Calculated properties

cubic Cu in Fm$\bar{3}$m, cleavage through a sheet of Ag on Cu sites in the (111) plane, silver sheet concentration 6.03/nm², equivalent to 1 in every 3 primitive planar cells, neutral supercell, split at an interlayer distance of 2.06 Å | r²SCAN (remark: not checked against measurements) | rigid ΔW$_{sep}$ per Ag atom (doped minus pure crystal): -0.43 eV | peak tensile stress in unrelaxed cleavage: 19.0 GPa | relative change in peak traction with respect to the pure crystal: -14.2 %